Pt₄Pd₆LiNi in I4/mmm
functional: BEEF-vdW
near-Fermi-level density of states (DOS, window half-width ≈ 0.4 eV): 1.395 states/eV per atom
spin polarization near EF: -18.43 %
largest single-site spin moment (m_max): 0.903 μ_B

TaPt5 in P2/m
functional: HSE12s
near-Fermi-level density of states (DOS, window half-width ≈ 0.4 eV): 0.546 states/eV per atom

La₅Cu in P4/mmm
functional: HSE06
near-Fermi-level density of states (DOS, window half-width ≈ 0.4 eV): 1.205 states/eV per atom
highest Gamma-point phonon wavenumber of the calculated cell: 105.3 cm-1

NbF₄ in I4/mmm
functional: r2SCAN+rVV10
near-Fermi-level density of states (DOS, window half-width ≈ 0.4 eV): 0.527 states/eV per atom
highest Gamma-point phonon wavenumber of the calculated cell: 643.6 cm-1

La₂Zn₂Al₄SiGe in Amm2
functional: HISS
near-Fermi-level density of states (DOS, window half-width ≈ 0.4 eV): 0.377 states/eV per atom
formation energy referenced to the I4mm phases of LaZnAl₂Si and LaZnAl₂Ge: -0.069 meV/atom

Mg₅NbO₆ in C2/m
functional: PBEsol+SOC
remark: doubtful: a missing or small moment may come from starting with too little spin, or none
near-Fermi-level density of states (DOS, window half-width ≈ 0.4 eV): 0.562 states/eV per atom

LaMn₂Ge₂N in Cmmm, -1% biaxial strain parallel to (001)
functional: HSE03
near-Fermi-level density of states (DOS, window half-width ≈ 0.4 eV): 0.420 states/eV per atom
largest single-site spin moment (m_max): 3.712 μ_B
strain-induced change in total energy: 1.766 meV/atom
average in-plane normal stress (+ tensile, − compressive): -1.642 GPa

Y₂CuLiC in P4/mmm
functional: HSE06
near-Fermi-level density of states (DOS, window half-width ≈ 0.4 eV): 0.630 states/eV per atom
highest Gamma-point phonon wavenumber of the calculated cell: 600.2 cm-1